Computed values

We ran r2SCAN on CaMgAu in Pnma and found that its ratio of the second-greatest to the greatest of the three principal plasma energies is 0.96.